amorphous gallium zinc oxide with an atomic Ga:Zn ratio of 1:1, O atom (neighbours Ga at 1.85 Å (which has 4 O), Ga at 1.94 Å (4 O), Ga at 2.00 Å (5 O), Zn at 2.13 Å (4 O); 3.28 Å from the defect) at an O vacancy (charge +2; the missing O was bonded to 2 Ga and 1 Zn; nearest metals Ga at 2.7 Å, Ga at 3.2 Å, Ga at 3.3 Å, Zn at 3.4 Å and Ga at 3.5 Å) by LAK ΔSCF on r2SCAN geometries (remark: not checked against measurements; a learned potential made the glass; includes a lasting rearrangement of the glass; without the cell's charged background, about 0.2 eV higher per unit of positive charge) => core-level O 1s binding-energy shift (relative to its element's mean in the defect-free film) 0.99 eV